{"compound": "Hf2ZrSe6", "space_group": "R-3", "system": "2D form, 1L", "method": "r²SCAN+D3(BJ)-ATM", "E_vac − E_CBM [eV]": 5.00}